Calculated properties

Task: estimate the r²SCAN result for a freestanding 1.8 nm (100) film of HfN (space group Fm-3m) (8-atomic-layer film with current flowing along [001] at 300 K) (remark: not checked against measurements).
Answer: ballistic conductance per width 20.6 G₀/nm, ballistic conductance per cross-sectional area 0.886 ×10¹⁵ S/m², ratio to the bulk's ballistic conductance per area 0.828 and ratio to the bulk's conductivity (at the same constant relaxation time) 0.736

Q: What does rev-vdW-DF2 give for the reaction AlCl3* → AlCl2* + Cl* on Al/Rh-terminated RhAl(110) precovered with 3.0 CH2CHCH2 per nm² (1.01 nm² cell) (remark: this method missed its lab check on clean surfaces' barriers; the clean surface's value is doubtful)?
A: The energy of the transition state less that on the clean surface, both relative to the gas is 0.39 eV.

Q: What does harmonic transition-state theory on rev-vdW-DF2 give for SiH2Cl2(ad) → SiHCl2(ad) + H(ad) on Ni-terminated δ-Ni2Si(100) (axis lengths b < a < c) with Ni precoverage 22.9 nm⁻² (lateral cell area: 1.05 nm²) (remark: this method missed its lab check on clean surfaces' barriers; an adsorbed state may be short-lived; it may split as it lands; the saddle is mainly another motion than the bond's breaking)?
A: The log10 of the forward rate constant in s⁻¹ (200 °C) is 12.2, the log10 of the forward rate constant in s⁻¹ (300 °C) is 12.2 and the log10 of the forward rate constant in s⁻¹ (400 °C) is 12.2.

Q: What does binary-encounter-Bethe (BEB) theory on G0W0 levels//ωB97X-D3(BJ) give for gaseous Sn(O2CH)2 (name: bis(formato)tin) (remark: not checked against measurements)?
A: The electron energy at the peak of the ionization cross section is 86 eV.

Task: estimate the PBE0-D3(BJ)//ωB97X-D3(BJ) result for the gas-phase ligand exchange Cu(iPr-amd) + SiH2I2 → CuI + SiH2IN(C(CH3)(NCH(CH3)2))(CH(CH3)2) (iPr-amd: N,N'-diisopropylacetamidinate) (remark: not checked against measurements).
Answer: reaction enthalpy at 298 K -110.5 kJ/mol

Task: estimate the r²SCAN + T-matrix and Boltzmann transport result for a Cr(Hf) center in monoclinic HfO2 (charge state -1, 3 unpaired electrons, free-carrier scattering neglected, defect concentration 1 × 10²⁰ cm⁻³, directionally averaged) (remark: this method missed its lab check on dopants that give free carriers; the defect's scattering is probably a little low; leaves out scattering by the defect's spin or reorientation; the host's anharmonic force constants fit less well than usual).
Answer: lattice thermal conductivity at 200 K 18.4 W/(m K), lattice thermal conductivity at 400 K 8.87 W/(m K) and lattice thermal conductivity at 600 K 6.05 W/(m K)

Task: estimate the TASK result for aluminum substituting for zirconium near the interface of amorphous ZrO2 on amorphous Al2O3 (site in the amorphous ZrO2 film, 2.7 Å off interface 1, CN = 8 (O)) (remark: one site in one model; shallow levels aren't counted; includes a wider rearrangement of the stack).
Answer: stable charge with the Fermi level at the VBM of amorphous ZrO2 1 e and stable charge with the Fermi level at the CBM of amorphous ZrO2 -1 e

Task: estimate the RPBE//rev-vdW-DF2 result for the BH2OC(CH3)(CHC(CH3)(O)) adsorbate on Rh(100) (remark: the same calculation in rev-vdW-DF2 missed its lab check; a lower, chelated state may have been missed; some starts fell apart, so it may be short-lived).
Answer: adsorption energy (negative if bound) -0.15 eV and formation energy (against BH3(g), H2O(g), CH4(g) and H2(g)) 4.49 eV

Task: estimate the r²SCAN ΔSCF on r²SCAN+rVV10 geometries result for a C atom (in C2H5Zn; bonded to 3 H and C) of reacted ZnEt2 (split into C2H5Zn (on Ta) and C2H5 (on Ta)) on bare Ta(110) surface (coverage = 0.81/nm2) (remark: not checked against measurements; other products may be lower).
Answer: initial-state part of the C 1s shift (relative to C bonded to 3 H and C in gaseous ZnEt2, after adding the adsorbate-free surface's work function) 0.55 eV

Task: estimate the rev-vdW-DF2 result for CH3 adsorbed on Al-terminated γ-TiAl(110) precovered with 4.4 N(CH3)2 per nm² (lateral cell area: 1.37 nm²).
Answer: net Bader charge on the adsorbate -0.74 e, work function change on adsorption 0.15 eV and highest harmonic wavenumber of the adsorbate 3071 cm-1

Q: What does r²SCAN ΔSCF on r²SCAN+rVV10 geometries give for a C atom (in a molecule with no bond to the surface; bonded to 3 H and C; C-C 1.53 Å) of intact adsorbed 2,2,6,6-tetramethyl-3,5-heptanedione (enol) on α-cristobalite SiO2(101) slab terminated by 2.4 Me3SiO and 2.4 OH groups per nm² of surface (coverage = 0.61/nm2) (remark: not checked against measurements; one of several forms of this termination)?
A: The core-level C 1s binding-energy shift (relative to C bonded to 3 H and C in gaseous Hthd, a mean over 3 such atoms) is -0.85 eV, the initial-state part of the C 1s shift (relative to C bonded to 3 H and C in gaseous Hthd, a mean over 3 such atoms) is -0.05 eV and the final-state (screening) part of the C 1s shift (relative to C bonded to 3 H and C in gaseous Hthd, a mean over 3 such atoms) is -0.80 eV.

Q: What does r²SCAN+rVV10 give for the etch step (*N)2SiF2 + COF2(g) → (*N)SiF3 + *N(COF) (COF2 breaking the Si-N back bond; once the site has reacted with 1 HF; the site also has a dative bond to *NH2) on β-Si3N4(0001) slab covered with 6.0 F/nm² and 6.0 NH/nm² (1.50 nm² slab model)?
A: The length of the new Si-F bond in the product is 1.66 Å and the length of the new N-C bond in the product is 1.41 Å.

Q: What does r²SCAN+rVV10 give for the ligand transfer O* + NbCl5 → O-NbCl4* + Cl*, which hands Cl to a top Ga atom (originally bonded to 3 O) on β-Ga2O3 (010), clean surface (A = 1.37 nm² per surface cell) (remark: not checked against measurements; a barrierless path may exist; a higher saddle may lie on the way; the surface is metastable, as it has a lower form)?
A: The activation barrier (from the adsorbed state) is 0.00 eV and the transition-state energy (relative to the separated reactants) is -3.64 eV.

Q: What does LAK ΔSCF on r²SCAN geometries give for an O atom (neighbours Ga at 1.88 Å (which has 3 O), In at 2.10 Å (5 O), In at 2.15 Å (5 O); 3.01 Å from the defect) at an O vacancy with one H 2.3 Å away (charge -1; as H on metal; the missing O was bonded to 1 In and 2 Ga; the metals nearest to the vacant site are Ga at 1.7 Å, In at 1.7 Å, Ga at 2.2 Å, Zn at 3.2 Å and In at 3.2 Å) in amorphous mixed oxide of indium, gallium and zinc in the atomic proportions 2:1:1 (remark: not checked against measurements; a learned potential made the glass; it may ionize in a larger cell; metals trap two of the electrons, and in HSE06 such forms are almost never as stable as charge +1; without the cell's charged background, about 0.2 eV higher per unit of positive charge)?
A: The core-level O 1s binding-energy shift (relative to its element's mean in the defect-free film) is -0.26 eV.

Task: estimate the PBEsol result for rock salt ZnO with Ce on 2.08% of the cation sites and compensating vacancies on 2.08% of the cation sites (stress-free, one quasi-random Zn46CeO48 cell) (remark: the same calculation in r2SCAN+rVV10 missed its lab check).
Answer: energy relative to the wurtzite phase 193.4 meV per formula unit

Q: What does optB86b-vdW on r²SCAN geometries give for V migration by the interstitial mechanism in ZrB2 (space group P6/mmm) (remark: not checked against measurements; may not be converged with the cell's size)?
A: The solution energy at the highest saddle (against bulk V) is 10.87 eV.